Computed values

Compound & Symmetry & Functional & Ratio of the heaviest to the lightest electron mass within the layers in r2SCAN & Electron mass in the lightest direction within the layers in r2SCAN [mₑ] \\
\hline
monoclinic In2S5 & C2/c, #15 & derived from a calculation of effective masses (r²SCAN on HSE06+D3's structure, without spin-orbit coupling) & 1.47 & 0.33 \\